We ran r2SCAN on Pd5Ge (Cmmm) and found that its states at the Fermi level per eV per atom of its element (Pd 4d) is 0.50, its states at the Fermi level per eV per atom of its element (Ge 4s) is 0.12 and its states at the Fermi level per eV per atom of its element (Ge 4p) is 0.22.

We ran r2SCAN on Ba3Co4Ge4 (I-43m) and found that its states at the Fermi level per eV per atom of its element (Ba 5d) is 0.23, its states at the Fermi level per eV per atom of its element (Co 3d) is 0.72, its states at the Fermi level per eV per atom of its element (Ge 4s) is 0.027 and its states at the Fermi level per eV per atom of its element (Ge 4p) is 0.24.

When CaTiPt2 (P4/mmm) is calculated with r2SCAN, the states at the Fermi level per eV per atom of its element (Ca 3d) is 0.38, the states at the Fermi level per eV per atom of its element (Ti 3d) is 1.13 and the states at the Fermi level per eV per atom of its element (Pt 5d) is 0.26.

When V6CrAl2 (P-3m1) is calculated with r2SCAN, the states at the Fermi level per eV per atom of its element (V 3d) is 0.93, the states at the Fermi level per eV per atom of its element (Cr 3d) is 0.62 and the states at the Fermi level per eV per atom of its element (Al 3p) is 0.25.